First-principles data

ωB97M-V//ωB97X-D3(BJ) gives the vapor-phase conversion of GaF3 and GeH4 into GaHF2 and GeH3F by exchange of ligands an Eckart transmission coefficient for the highest-energy transition state at 100 °C of 1.1, an Eckart transmission coefficient for the highest-energy transition state at 200 °C of 1, an Eckart transmission coefficient for the highest-energy transition state at 300 °C of 1 and an Eckart transmission coefficient for the highest-energy transition state at 400 °C of 1.

ωB97M-V//ωB97X-D3(BJ) predicts that the vapor-phase conversion of NbBr5 and SiCl4 into NbBr4Cl and SiBrCl3 by exchange of ligands has an Eckart transmission coefficient for the highest-energy transition state at 100 °C of 1, an Eckart transmission coefficient for the highest-energy transition state at 200 °C of 1, an Eckart transmission coefficient for the highest-energy transition state at 300 °C of 1 and an Eckart transmission coefficient for the highest-energy transition state at 400 °C of 1.

ωB97M-V//ωB97X-D3(BJ) predicts that the protonolysis reaction SiF2(OH)2(g) + H2O(g) → SiF(OH)3(g) + HF(g) has an Eckart transmission coefficient for the highest-energy transition state at 100 °C of 1.2, an Eckart transmission coefficient for the highest-energy transition state at 200 °C of 1.1, an Eckart transmission coefficient for the highest-energy transition state at 300 °C of 1.1 and an Eckart transmission coefficient for the highest-energy transition state at 400 °C of 1.1.

ωB97M-V//ωB97X-D3(BJ) gives the protonolysis reaction TiCl3F(g) + HF(g) → TiCl2F2(g) + HCl(g) an Eckart transmission coefficient for the highest-energy transition state at 100 °C of 1.2, an Eckart transmission coefficient for the highest-energy transition state at 200 °C of 1.1, an Eckart transmission coefficient for the highest-energy transition state at 300 °C of 1.1 and an Eckart transmission coefficient for the highest-energy transition state at 400 °C of 1.1.

ωB97M-V//ωB97X-D3(BJ) gives the gas-phase addition pathway from VOCl3 + SiH2Cl2 to V(SiH2ClO)Cl4 an Eckart transmission coefficient for the highest-energy transition state at 100 °C of 1, an Eckart transmission coefficient for the highest-energy transition state at 200 °C of 1, an Eckart transmission coefficient for the highest-energy transition state at 300 °C of 1 and an Eckart transmission coefficient for the highest-energy transition state at 400 °C of 1.

ωB97M-V//ωB97X-D3(BJ) gives the vapor-phase conversion of GaH(CH3)2 and SiH4 into GaH2(CH3) and SiH3CH3 by exchange of ligands an Eckart transmission coefficient for the highest-energy transition state at 100 °C of 1.1, an Eckart transmission coefficient for the highest-energy transition state at 200 °C of 1.1, an Eckart transmission coefficient for the highest-energy transition state at 300 °C of 1.1 and an Eckart transmission coefficient for the highest-energy transition state at 400 °C of 1.

ωB97M-V//ωB97X-D3(BJ) gives the gas-phase oxidative addition Mo(EtCp)2 + CH4 → MoH(EtCp)2(CH3) an Eckart tunneling coefficient of the highest-lying TS along the singlet reaction path at 100 °C of 1.6, an Eckart tunneling coefficient of the highest-lying TS along the singlet reaction path at 200 °C of 1.3, an Eckart tunneling coefficient of the highest-lying TS along the singlet reaction path at 300 °C of 1.2 and an Eckart tunneling coefficient of the highest-lying TS along the singlet reaction path at 400 °C of 1.2.

ωB97M-V//ωB97X-D3(BJ) gives the gas-phase ligand exchange Ti(N(CH3)2)3Cp + AlH3 → TiH(N(CH3)2)3 + AlH2Cp an Eckart transmission coefficient for the highest-energy transition state at 100 °C of 1, an Eckart transmission coefficient for the highest-energy transition state at 200 °C of 1, an Eckart transmission coefficient for the highest-energy transition state at 300 °C of 1 and an Eckart transmission coefficient for the highest-energy transition state at 400 °C of 1.

ωB97M-V//ωB97X-D3(BJ) predicts that the gas-phase protolysis Co(EtCp)2 + HCl → Co(EtCp)Cl + EtCpH (EtCpH: 1-ethylcyclopentadiene) has an Eckart transmission coefficient κ of the highest transition state at 100 °C on the quartet path of 1, an Eckart transmission coefficient κ of the highest transition state at 200 °C on the quartet path of 1, an Eckart transmission coefficient κ of the highest transition state at 300 °C on the quartet path of 1 and an Eckart transmission coefficient κ of the highest transition state at 400 °C on the quartet path of 1.

ωB97M-V//ωB97X-D3(BJ) gives the gas-phase abstraction Co(Me-amd)2 + CH3 → Co(CH3NC(CH3)NCH2)(Me-amd) + CH4 (Me-amd: N,N'-dimethylacetamidinate) an Eckart transmission coefficient for the highest-energy transition state at 100 °C of 6.1, an Eckart transmission coefficient for the highest-energy transition state at 200 °C of 2.8, an Eckart transmission coefficient for the highest-energy transition state at 300 °C of 1.9 and an Eckart transmission coefficient for the highest-energy transition state at 400 °C of 1.6.